Computed values

When oxygen interstitial close to the SiO$_2$/Si$_3$N$_4$ interface (located 5.8 Å inside the amorphous SiO$_2$ layer from interface 1, coordinated by 1 O + 1 Si at charge 0 and by 2 Si at charge -2) is calculated with HISS (remark: one site in one model; a metastable level in HSE06; its depth differs with its charge; the same calculation in HSE06 missed its lab check), the transition level above valence band of amorphous Si3N4 (0/-1) is 1.61 eV.